r²SCAN+U run on rhombohedral CdNiO2 [#166] finished: ρ = 7.66 g/cm³, energy relative to the most stable decomposition products = 68 meV per atom